First-principles data

At the r2SCAN on HSE06 geometries level, Y at the Hf position neighboring F at the O position in hafnon (hafnium(IV) silicate) (charge -1, spin 1/2, about Cs symmetry, nucleus: Si with 4 O at 1.64 to 1.68 Å, 2.89 Å from the atom with the most spin) (remark: this charge is never the stable one) shows a N↑ − N↓ in the atom's Voronoi cell of 0.113 electrons.